[DFT-HSE06] diamond cubic Si (Fd-3m), C on Si's site next to interstitial Cl, net spin 1 μB at charge 0 and 0 μB at charge -1, in a metastable form at charge -1 (remark: one charge would lose its carrier to a band; such values missed their lab check): spectral width of the emission at T = 0 K (h⁺ capture, initial q = -1) = 0.16 eV